Ru2Si [Pnma], stoichiometric crystal by RPBE + transition-state theory with r2SCAN vibrations (remark: the same calculation in r2SCAN missed its lab check on diffusion in compounds; a lower path may exist) -> Ea of the net-transport (non-tracer) diffusivity of Ru along a at 300 °C 3.04 eV, log10 of the mass-transport (non-tracer) diffusion coefficient of Ru along the a axis in cm²/s at 100 °C -42.0, log10 of the mass-transport (non-tracer) diffusion coefficient of Ru along the a axis in cm²/s at 300 °C -27.7, log10 of the mass-transport (non-tracer) diffusion coefficient of Ru along the a axis in cm²/s at 400 °C -23.7
the gas-phase dissociation TiCl3(NEtMe) → TiCl2(NEtMe) + Cl by B2GP-PLYP-D3(BJ)//ωB97X-D3(BJ) (remark: not checked against measurements) -> D_0 4.36 eV
short-circuited LaNiO3/KNbO3/LaNiO3 (001) capacitor with a tetragonal P4mm film and LaO-terminated electrodes, ferroelectric thickness 17 cation layers, NbO2 terminal planes, cubic perovskite LaNiO3 contacts strained to match the film, ideally abrupt interfaces, one domain by r2SCAN+rVV10 (remark: not checked against measurements; carriers spilled into the film in r2SCAN+rVV10, so barriers and fields reflect a pinned band edge, not the interface) -> OOP polarization at E = 0 for the atomic configuration at the center of the film 15.4 μC/cm²
the gas-phase reaction [LaF3]2 → 2 LaF3 by a collision-limit estimate on ωB97M-V//PBE0-D3(BJ) (remark: not checked against measurements) -> log10 of an upper bound on the high-pressure rate constant in s⁻¹ at 200 °C -5.3, log10 of an upper bound on the high-pressure rate constant in s⁻¹ at 300 °C -1.1, log10 of an upper bound on the high-pressure rate constant in s⁻¹ at 400 °C 1.8
bare AlN(10-10) surface, reacted SiMe4 (split into C3H9Si (on Al and N) and CH3 (on Al)), areal coverage of 1.08 per square nanometer by r2SCAN on r2SCAN+rVV10 geometries (remark: other products may be lower) -> change in vacuum level on adsorption (after minus before) -0.40 eV
4H-SiC, defect pair of a N-on-C substitution and interstitial F, 4H polytype, charge +1, spin 1/2, on the quasi-cubic site of C, about Cs symmetry, nucleus: C with 4 Si at 1.88 to 1.92 Å, 3.12 Å from the atom with the most spin, mean of 2 alike by PBEsol on HSE06 geometries (remark: this charge is never the stable one) -> isotropic ¹³C hyperfine coupling constant 2.98 MHz, anisotropic ¹³C HFC A_aniso (A∥ = A_iso + 2A_aniso) 1.80 MHz, spin density integrated over the atom's Voronoi cell 0.015 electrons
Hf0.5Zr0.5O2:Sr (Pca2₁, 6.25% cation-site substitution, 3.12% of O sites vacant for charge balance), (111) layer biaxially strained by -2%, one Hf15Zr15Sr2O62 quasirandom cell, no configurational averaging by r2SCAN+rVV10 (remark: not checked against measurements) -> mean strain-clamped static permittivity, electronic plus ionic 24.1, out-of-plane static dielectric constant at fixed strain 26.7, ⟨ε∞⟩ 4.77, long-axis (a) static dielectric constant, strain-clamped 20.2, clamped static relative permittivity along b 22.8, low-frequency dielectric constant along [001], the polar axis, at constant strain 29.4
η2-AlCu, grain-boundary-free, perfectly rough surfaces (p = 0), orientationally averaged by RPBE + a Boltzmann size-effect model (remark: not checked against measurements; its bulk resistivity comes from a calculation that missed its lab check) -> ρ(295 K) of a square wire, w = h = 5 nm 31.2 μΩ-cm, ρ(295 K) of a square wire, w = h = 10 nm 18.4 μΩ-cm, ρ(295 K) of a square wire, w = h = 20 nm 11.9 μΩ-cm, ρ(295 K) of a square wire, w = h = 50 nm 7.93 μΩ-cm